Simulation summary

According to HISS, the (10-10) surface of YCu3Ga2 (space group P63/mmc) (7.1 Å film) has a calculated E_gap of 0.00 eV.
According to PET-OMat-S (machine-learned potential), a (100)-oriented surface of MnCo₅Ga₂ (space group I4/mmm) (10.0 Å thick film) has an E_surf of 1.70 J/m2.
According to r2SCAN+D3(BJ), a sheet of AsP3 (space group Cm) (4 layers) has a cleaving energy of 0.33 J/m2.
At the r2SCAN+SOC level, a (311)-oriented surface of L12 AuCu₃ (space group Pm3̄m) (6.7 Å thick film) (remark: doubtful: it includes the strain energy of another functional's geometry) shows an E_surf of 1.62 J/m2.
According to vdW-DF-cx, a Zn-on-Sn substitution (site 2 of 3) in La₄GaSn₃ (space group Pmm2) (1 of 12 replaced) has an electronic density of states near the Fermi level (within about 0.4 eV) of 0.944 states/eV per atom.
According to MS-B86bl, a (110)-oriented surface of NbV₂Mo (space group P4/mmm) (8.7 Å thick film) (remark: doubtful: it includes the strain energy of another functional's geometry) has an E_surf of 2.52 J/m2.
At the vdW-DF-cx level, a two-dimensional crystal of Ni₅GaSe₂ (space group I4/mmm) (2-layer) shows an electronic density of states near the Fermi level (within about 0.2 eV) of 0.518 states/eV per atom.
At the AM05 level, a neutral S vacancy in HfSnS₂ (space group R3̄m) (cell size N_atoms = 36) shows an electronic density of states near the Fermi level (within about 0.4 eV) of 0.463 states/eV per atom.
At the GGA-PBEsol level, a neutral Te-on-S antisite defect (site 1 of 4) in a sheet of Sb₆S₄Te₅ (cell size N_atoms = 30) (remark: doubtful) shows an electron affinity of 4.22 eV.
According to GGA-PBEsol, the (001) surface of HfCrP (space group Pnma) (14.9 Å film) has a mean nearest-neighbour (NN) spacing of 2.450 Å, a slab thickness between the outermost nuclei of 13.57 Å and a closest atom–atom distance of 2.358 Å.
At the GGA-PBEsol level, the (100) surface of NdSF (space group P4/nmm) (3.9 Å film) shows a highest spin magnetic moment among all atomic sites of 2.941 μ_B.
According to r2SCAN meta-GGA, Ag₂CuSiS₄ (space group I4̄) has an electronic density of states near the Fermi level (within about 0.4 eV) of 0.544 states/eV per atom.
According to DFT-LDA, a N-on-C substitution in LaCO (space group C2/m) (1 of 8 replaced) has a calculated largest energy gap near the Fermi level of 2.375 eV and a calculated gap between the highest occupied and lowest unoccupied levels of 0.000 eV.
At the r2SCAN meta-GGA level, a (112̄0)-oriented surface of SrHOI (space group P6₃mc) (4.2 Å thick film) shows an ionization potential (IP) of 6.31 eV.
According to mBEEF, TiTaMo₂Al₈ (space group Imm2) has an electronic density of states near the Fermi level (within about 0.4 eV) of 0.579 states/eV per atom.
According to HSE06 hybrid DFT, a (110)-oriented surface of TiTaMo₂ (space group P4mm) (11.1 Å thick film) has an electronic density of states near the Fermi level (within about 0.2 eV) of 0.691 states/eV per atom.
At the PET-OMAD-S (machine-learned potential) level, a (100)-oriented surface of LuPb₂ (space group I4/mmm) (5.8 Å thick film) shows an E_surf of 0.73 J/m2.
At the vdW-DF-cx level, a (101̄0)-cut slab of AuGa (t ≈ 10 Å, outermost Ga atoms replaced with In) shows a work function φ of 3.98 eV.
According to SOGGA, a (100)-cut slab of BaZn₂Sb₂ (roughly 13 angstroms thick, using the ordered phase's crystallographic axes, outermost zinc atoms replaced by cadmium) has a calculated E_gap of 0.00 eV.
At the r2SCAN+SOC level, a neutral Pt vacancy in PtNiAgAl₃ (space group P3m1) (24-atom simulation cell, with respect to the elemental phases) (remark: doubtful: it includes the strain energy of another functional's geometry) shows an energy of formation of 1.21 eV.
At the GGA-PBEsol level, a Nb-on-Si substitution in zincblende Si₀.₅Ge₀.₅ (space group F4̄3m) (1 of 27 replaced) (remark: doubtful) shows an energy of substitution of 2.95 eV.
At the r2SCAN meta-GGA level, a Na-on-Sc substitution in CrB-type ScSi (1 of 14 replaced) shows an energy of substitution of 2.40 eV.
At the GGA-PBEsol level, a neutral N interstitial in Ti2MoPd (space group Fm-3m) (32-atom cell, from the pure elements) shows an energy of formation of -0.52 eV.
At the MACE-MPA-0 (machine-learned potential) level, MgTi2Ir2 (space group P4/mbm) shows an enthalpy of formation of -0.67 eV/atom.
At the GW (G₀W₀@r2SCAN) level, Sr2GeO4 (space group Ama2) shows a calculated largest energy gap near the Fermi level of 5.317 eV and a calculated gap between the highest occupied and lowest unoccupied levels of 5.317 eV.
At the r2SCAN meta-GGA level, the (10-10) surface of AlTiSiN (space group P63mc) (4.9 Å film) (remark: doubtful: a label or description may not fit the structure that was computed) shows an ionization potential (IP) of 3.86 eV.
According to DFT-LDA, Ca₃SeTe₂ (space group P3̄m1) has a directional harmonic mean hole mass ⟨1/mh*⟩⁻¹ of 0.315 mₑ.
At the r2SCAN meta-GGA level, a (100)-oriented surface of NaAlSe₂ (space group I4/mcm) (3.8 Å thick film) shows an E_surf of 0.19 J/m2.
According to r2SCAN meta-GGA, BeMg2SeS2 (space group Cm) has a directional harmonic mean hole mass ⟨1/mh*⟩⁻¹ of 0.690 mₑ.
At the r2SCAN meta-GGA level, a neutral P vacancy (site 1 of 6) in TaNb₇As₂P₆ (space group Cm) (cell size N_atoms = 32) shows an electronic density of states near the Fermi level (within about 0.4 eV) of 0.330 states/eV per atom.
At the GGA-PBEsol level, a Zr-on-Gd substitution in M-type GdTaO₄ (space group C2/c) (1 of 4 replaced) shows an energy of substitution of 2.02 eV.
According to GGA-PBEsol, an O-on-P substitution in AgCu₅P (space group P4/mmm) (1 of 4 replaced) has an electronic density of states near the Fermi level (within about 0.4 eV) of 0.350 states/eV per atom.